DFT results

crystal	symmetry	case	theory	remark	result
A15 V₃Au	-	lanthanum atom occupying a vanadium lattice site, 1 out of 24	r2SCAN+SOC	-	density of states within about 0.4 eV of the Fermi level 1.238 states/eV per atom
Bi2 Ge3 S6	Cm, #8	arsenic atom occupying a sulfur lattice site (site 3 of 6), 1 out of 18	r2SCAN	doubtful: it includes the strain energy of another functional's geometry	substitution energy 0.32 eV
Fe2 Mn1 Ni1	I4/mmm, #139	(100) face, 6.9 Å thick layer	PBEsol	doubtful	net moment 1.30 μB/atom
Ni	R-3m	neutral H interstitial, 27-atom cell	HISS	doubtful: the run may have ended in a false, metastable or unconverged electronic or spin state	density of states within about 0.4 eV of the Fermi level 0.155 states/eV per atom; spin polarisation near the Fermi level 7.67 %; net spin moment of the cell 23.83 μB; largest spin moment on one atom 1.117 μB
Ba3 O7 Ta2	I4/mmm, #139	niobium atom occupying a tantalum lattice site, 1 out of 4	SOGGA	-	density of states within about 0.4 eV of the Fermi level 0.253 states/eV per atom
Ca4Zn2N2BiSb	Pm	-	r2SCAN	-	bulk modulus 54 GPa
L12 TiPt₃	-	lutetium atom occupying a titanium lattice site, 1 out of 8	PET-MAD-S 1.6 (machine-learned potential)	-	substitution energy -0.90 eV
As2 Cd1	I4₁22, #98	sodium atom occupying a cadmium lattice site, 1 out of 8	r2SCAN	-	substitution energy 0.14 eV
Hf1 Mn6 Sn6	P6/mmm, #191	-	AM05	-	net moment 0.98 μB/atom
Ag1 O3 V1	P1, #1	mercury atom occupying a silver lattice site (site 2 of 4), 1 out of 8	r2SCAN+D3(BJ)-ATM	-	net spin moment of the cell 1 μB; largest spin moment on one atom 0.210 μB
Nb2 Ni6 Ta5	-	(101̄1) thin film, ~8 Å thick, indexed on the ordered crystal's axes, outermost Nb replaced by V	r2SCAN	-	work function 4.45 eV
NbW2Ge2Si4	I4mm	(110) surface, 9.2 Å film	HISS	-	density of states within about 0.2 eV of the Fermi level 0.386 states/eV per atom
Au3 Ni8 Sc1	R3m, #160	neutral nickel vacancy (site 2 of 4), periodic cell with 36 atoms	r2SCAN	-	density of states within about 0.4 eV of the Fermi level 1.085 states/eV per atom
Al8 Ni1	I4/mmm, #139	neutral aluminum vacancy (next to 10 Al and 2 Ni), periodic cell with 27 atoms	HISS	doubtful	density of states within about 0.4 eV of the Fermi level 0.368 states/eV per atom
Cu2 Mg4 Ni1	R3̄m, #166	neutral copper self-interstitial, pure-element reservoirs, 28-atom supercell	AM05	doubtful: it includes the strain energy of another functional's geometry	defect formation energy -0.31 eV
Ag1 Cu6 In1	P6̄m2, #187	iron atom occupying a copper lattice site (site 1 of 2), 1 out of 18	HSE12	-	density of states within about 0.4 eV of the Fermi level 0.196 states/eV per atom; spin polarisation near the Fermi level -7.81 %; net spin moment of the cell 3.482 μB; largest spin moment on one atom 3.546 μB